DFT results

Q: What does r2SCAN+rVV10 give for the etch step (*N)(*O)2Si(OH) + H2O(g) → (*N)(*O)Si(OH)2 + *OH (H2O breaking the Si-O back bond, with a neighbouring group of the surface as the proton's relay) on amorphous Si$_2$N$_2$O surface with 1.7 NH$_2$/nm², 3.4 OH/nm² and 3.4 NH/nm² (four-coordinate Si site, Si-O = 1.62/1.63/1.63 Å and Si-N = 1.71 Å in the initial state, 1.63 Å bond dissociates, 1.18 nm² periodic cell) (remark: one patch of a glass that a learned potential made; one site of one small amorphous model; the surface is metastable, as it has a lower form)?
A: The vibrational zero-point correction to ΔE‡ with respect to the pre-reaction adsorption complex is -0.03 eV, the change in zero-point energy from the separated reactants to the transition state is 0.10 eV and the ZPE correction to the reactant adsorption energy is 0.13 eV.

Q: What does r2SCAN+rVV10 give for the etch step (*N)3SiF + Cl(g) → (*N)2SiClF + *N• (Cl• breaking the Si-N back bond, from the Si side) on Si$_3$N$_4$ (amorphous, surface F: 4.3 nm⁻², surface NH: 4.3 nm⁻²) (Si site with starting neighbours F 1.58 Å, N 1.73 Å, N 1.77 Å, N 1.80 Å, the 1.80 Å bond being cleaved, cell area 1.16 nm²) (remark: one patch of a glass that a learned potential made; one site of one small amorphous model; the surface is metastable, as it has a lower form)?
A: The vibrational zero-point correction to ΔE‡ with respect to the pre-reaction adsorption complex is -0.05 eV.